Computed values

Ba₃SiS₅ in Pnma, neutral vacant sulfur site
functional: r²SCAN
total magnetic moment difference (cell with one vacancy minus perfect cell): 0.00 μ_B